r2SCAN+U gives monoclinic Ba3MnSb2O9 (space group C2/c, #15) a quadrupole coupling size (Sb) of 27.7 MHz and a highest NQR line (Sb) of 8.02 MHz.

r2SCAN predicts that tetragonal LaScCo4B4 (space group P4/mmm, #123) has a plasma frequency of 2.90 eV, a rms Fermi velocity of 3.50 ×10⁵ m/s, a resistivity times mean free path of 22.1 ×10⁻¹⁶ Ω m², a lowest plasma frequency of 2.79 eV, a highest plasma frequency of 3.11 eV and a resistivity times mean free path along best axis of 20.4 ×10⁻¹⁶ Ω m².

r2SCAN gives orthorhombic Y3Pt (space group Pnma, #62) an electrons per atom (filled shells, Y 4d) of 2.0, a band centre from the Fermi level (filled shells, Y 4d) of -1.55 eV, an electrons per atom (filled shells, Pt 5d) of 8.9 and a band centre from the Fermi level (filled shells, Pt 5d) of -3.77 eV.

r2SCAN+rVV10 gives triclinic C12H19BO3 (space group P-1, #2) a field gradient Vzz (B) of 3.05 ×10²¹ V/m², a field gradient's asymmetry (B) of 0.48, a quadrupole coupling size (B) of 2.99 MHz and a highest NQR line (B) of 1.55 MHz.